Crystal & Symmetry & Case & Functional & Remark & Surface energy [J/m2] \\
\hline
Hf5N4 & I4/m & (100) surface, 14.2 Å film & HSE06 & doubtful: it includes the strain energy of another functional's geometry & 2.2 \\
MgLaAg2 & P63/mmc & (10-10) surface, 4.2 Å film & TM & doubtful: it includes the strain energy of another functional's geometry & 1.3 \\
BaI$_{2}$O$_{6}$ & C2/c, no. 15 & (010) face, 7.9 Å film & HSE06 & - & 0.3 \\
LaCu$_{3}$P$_{2}$ (lanthanum copper phosphide) & C2/m, no. 12 & (100) face, 19.8 Å film & HSE06 & doubtful: it includes the strain energy of another functional's geometry & 1.5 \\